Calculations on a Ga atom (bonded to 4 O at 1.82 to 1.93 Å) in amorphous 3:1:1 indium-gallium-zinc oxide (defect-free, melt-quenched sample 7) with r2SCAN with semicore states (remark: such values missed their lab check; a learned potential made the glass) yield a ⁷¹Ga quadrupole coupling C_Q (eQV_zz/h) of -17.3 MHz.
Calculations on a Ga atom (bonded to 4 O; 3.76 Å from the defect) at an O vacancy (charge 0; the missing O was bonded to 2 Ga and 1 Zn; nearest metals Ga at 1.2 Å, Ga at 1.5 Å, Zn at 2.7 Å, Ga at 3.5 Å and Zn at 3.6 Å) in amorphous Ga-Zn oxide (Ga:Zn = 2:1) with r2SCAN (remark: such values missed their lab check; a learned potential made the glass; includes a lasting rearrangement of the glass) yield a ⁷¹Ga quadrupole coupling C_Q (eQV_zz/h) of 10.0 MHz and an asymmetry parameter η of the electric field gradient tensor of 0.81.